First-principles data

clean ZrN(100) surface after uptake of 14.3 Cl atoms/nm², 0.84 nm² slab cell | rev-vdW-DF2//r2SCAN+rVV10 (remark: a rebuilt layer, which a real surface needn't reach; its electronic state is in doubt; the slab may be too thin; this coverage is unstable against its neighbours, or a lower structure was missed) | work function: 5.29 eV | change in work function from the unmodified surface: 2.56 eV